First-principles data

the loss of H⁺ from [SiO(OH)3]⁻ to give [SiO2(OH)2]²⁻ in aqueous solution was studied in r2SCAN-D4/SMD//B3LYP-D4 with 12 explicit outer waters (remark: the same calculation in ωB97M-V/SMD missed its lab check; the method's mean absolute error on like measurements is 2.6 log units), where its negative base-10 logarithm of the acid dissociation constant at 25 °C equals 10.1.